First-principles data

Heusler VMn2Al (110) (space group Fm-3m), film 4.1 angstroms in thickness; DFT-PBEsol (remark: doubtful); net magnetization 0.76 μB per atom
CrMnTe2 (space group P-3m1), (11-20) surface, 8.2 Å film; DFT (LDA); net magnetization 1.91 μB per atom
CoPt (space group R-3m); DFT-r2SCAN; net magnetization 1.13 μB per atom [expt.: CoPt (CuAu type, P4/mmm): saturation moment per atom 1 μB (0 K, ordered state)]
SrO, (001) film, about 13 Å thick, with Co for the outermost Sr; DFT-PBEsol; net magnetization 0.60 μB per atom
ZrCoH3 (space group Cmcm); DFT-PBE; net magnetization 0.14 μB per atom
NaCoF4 (space group Cmmm); DFT-PBEsol; net magnetization 0.67 μB per atom
FeCo2Ni (space group P4/mmm); DFT-PBEsol; net magnetization 1.60 μB per atom
CoNiAl2 (space group P4/mmm); DFT (LDA); net magnetization 0.00 μB per atom
LiLaVO4 (space group P4/nmm); DFT-r2SCAN; net magnetization 0.14 μB per atom
Fe2O3 (10-11) (space group R-3c), film 5.8 angstroms in thickness; vdW-DF-C09; net magnetization 0.78 μB per atom
Ti3InO6 (space group R3); DFT (LDA); net magnetization 0.17 μB per atom
CrGaS2Br2 (space group Pmm2), free-standing 2D crystal, layer count 2; rev-vdW-DF2; net magnetization 0.50 μB per atom
Co, film with its surfaces parallel to the (0001) planes, thickness of about 14 Å, with substitution of the outermost Co by Ir; DFT-PBE; net magnetization 1.26 μB per atom
V2TaNbO8 (space group Pm); DFT-PBE; net magnetization 0.33 μB per atom
Cr3Te4 (space group C2/m); DFT-PBEsol; net magnetization 1.38 μB per atom [expt.: saturation moment per atom 0.986 μB (monoclinic)]
Fe2InSb (space group P21), (100) surface, 10.0 Å film; DFT-PBE; net magnetization 1.08 μB per atom